DFT results

With HSE06 hybrid DFT, we obtain for a neutral Al-on-Ni antisite (13-fold site) in RuPtNi2Al2 (space group P4mm, tetragonal) (24-atom cell, from the pure elements) (remark: doubtful: it includes the strain energy of another functional's geometry) a defect formation enthalpy ΔHf of -0.77 eV.
With r2SCAN meta-GGA, we obtain for a neutral Mo vacancy in MgMo2Si2 (space group P4/mbm) (30-atom cell, from the pure elements) a defect formation enthalpy ΔHf of 2.13 eV.